Calculations on Si(OEt)4 adsorbed on bare GaN(10-10) (coverage 0.55 per nm², intact) with r²SCAN+rVV10 (remark: partly dissociated, with a bond stretched by over 18%) yield a net Bader charge of the adsorbate of 0.10 e and a vacuum level shift upon adsorption of -0.59 eV.
Calculations on vacancy-mediated K diffusion in ScAl in Pm-3m (on Al's site, paired with a vacancy of Al) with RPBE on r²SCAN geometries (remark: not checked against measurements; a lower resting form in this method isn't counted) yield a vacancy–solute binding energy, positive for attraction of 0.40 eV.
With transition-state theory on r²SCAN+rVV10, we obtain for an In adatom on Ir(100) (remark: this method missed its lab check on barriers) a jump rate per path along the easiest diffusion direction at 25 °C of 660 s⁻¹, a jump rate per path along the easiest diffusion direction at 100 °C of 61000 s⁻¹, a jump rate per path along the easiest diffusion direction at 250 °C of 1.1e+07 s⁻¹ and a jump rate per path along the easiest diffusion direction at 400 °C of 1.9e+08 s⁻¹.
With r²SCAN+rVV10, we obtain for a surface Si atom (bonded to 3 Co and 3 Si, and to Cl of the adsorbate; level with the adsorbate-free surface's top heavy atom; one of 3 alike) beside reacted WCl6 (split into Cl5W (on Co and Si) and Cl (on Si)) on clean Si-Co-Si trilayer-terminated CoSi$_{2}$(111) (coverage 0.91 per nm²) (remark: other products may be lower) a minimum Si–Co bond length of 2.23 Å, a distance from Si to its farthest bonded Co neighbor of 2.30 Å, a smallest bond length d(Si–Si) of 2.54 Å, a length of the longest silicon–silicon bond of 2.61 Å and a Si–Cl bond length to the adsorbate of 2.16 Å.